compound  symmetry  system  theory  remark  result  experiment
Li2CuFeF6  P1, #1  -  r2SCAN+U  -  mean atomic volume 10.6 A^3/atom  -
Co2NiBe5  I4/mmm  -  r2SCAN  -  net spin moment 0.00 μB per atom  -
La3NiN  Pnma, #62  -  PBEsol  -  formation energy -0.69 eV/atom  -
WO3  P63/m  -  HSE06  -  computed min. direct gap 4.91 eV  WO3 (P21/c): smallest direct gap 3.5 eV (direct optical gap, photoelectrochemical)
BaSrMg4  P63mc  -  r2SCAN  -  mean atomic volume 32.7 A^3/atom  -
Pa3Ir  I-42m, #121  nonmagnetic calculation  r2SCAN  -  density 15.96 g/cc; crystal binding energy relative to isolated atoms 7.01 eV/atom; DOS at the Fermi level 1.547 per eV per atom  -
TiNbCu  I4mm, #107  -  r2SCAN+rVV10  -  formation energy -0.01 eV/atom  -
Sc4CS3  Cmmm, #65  -  r2SCAN  -  line resistivity at 8 nm linewidth and 300 K (square cross-section, r2SCAN) 45.2 μΩ-cm; ρph(300 K) × density 96.1 μΩ cm g/cm³  -
ZnGe2Se3  R3m, #160  -  r2SCAN+rVV10, without spin-orbit coupling, averaged at 300 K  -  mean hole effective mass mh* 0.49 m_e  -
PdZrSe2S2  R-3m, #166  nonmagnetic calculation  r2SCAN+rVV10  -  formation energy -1.03 eV/atom  -
LiBaLaCl6  P3, #143  -  r2SCAN+rVV10  without LO-TO splitting  top zone-centre optical mode 240 cm⁻¹  -
PrCu2Si2  I4/mmm, #139  -  r2SCAN  -  resistivity ρ at 300 K 10.1 μΩ-cm  -
Bi2Te  P-3m1  -  r2SCAN  -  hyperbolic bandwidth 0.00 eV; chroma C* 5; L* value 85; a* -2; color coordinate b* -5; planar-surface αs 39 %  -
Bi(CO3)F  Amm2, #38  -  HSE06  without LO-TO splitting  top zone-centre optical mode 1502 cm⁻¹  -
HgInCl4  P-1, #2  -  r2SCAN+rVV10  -  formation energy -1.19 eV/atom  -
Li2WO4  Pnma, #62  -  r2SCAN  without LO-TO splitting  top zone-centre optical mode 948 cm⁻¹  -